{"formula": "Sc-Co-Cd-In compound Sc3Co6Cd2In", "sg": "C2/m", "xc": "GGA-PBEsol", "bulk modulus B0 [GPa]": 142}
{"formula": "ScIr2AgB2", "sg": "Cmmm", "xc": "PET-OMat-S (machine-learned potential)", "bulk modulus B0 [GPa]": 177}
{"formula": "BeCd4Se5 (beryllium cadmium selenide)", "sg": "I-4", "xc": "GGA-PBEsol", "bulk modulus B0 [GPa]": 56}
{"formula": "BaPt2P4 (barium platinum phosphide)", "sg": "Immm", "xc": "PET-OMat-S (machine-learned potential)", "bulk modulus B0 [GPa]": 97}
{"formula": "YScC", "sg": "P2/m", "xc": "GGA-PBEsol", "bulk modulus B0 [GPa]": 70}
{"formula": "Y2PtPd", "sg": "Fm-3m", "xc": "PET-MAD-S 1.6 (machine-learned potential)", "bulk modulus B0 [GPa]": 83}
{"formula": "Pb3SnSe3Te", "sg": "R3m", "xc": "GGA-PBEsol", "bulk modulus B0 [GPa]": 51}
{"formula": "Mo-Ti-Al compound MoTiAl2", "sg": "P4/mmm", "xc": "SevenNet-l3i5 (machine-learned potential)", "remark": "doubtful: the cell is unstable against strain in DFT", "bulk modulus B0 [GPa]": 140}
{"formula": "Mg-Sc-Au compound MgScAu2", "sg": "P4/mmm", "xc": "GGA-PBEsol", "bulk modulus B0 [GPa]": 97}
{"formula": "Ba-Pd-Pt-Ag compound BaPd2Pt2Ag", "sg": "Imm2", "xc": "GGA-PBEsol", "bulk modulus B0 [GPa]": 125}
{"formula": "Ca2Li2SeTeF2", "sg": "P4mm", "xc": "GGA-PBEsol", "bulk modulus B0 [GPa]": 50}
{"formula": "LaCuSb", "sg": "P63/mmc", "xc": "GGA-PBEsol", "bulk modulus B0 [GPa]": 82}